Calculations on Nb at the Σ17 (530)[001] STGB in bcc Mo (solute at the most compressed Mo site of the GB, 1 atom per 0.87 nm²) with r2SCAN meta-GGA (remark: this method missed its lab check) yield a segregation energy relative to a substitutional site in bulk Mo (negative = favorable segregation) of 0.28 eV.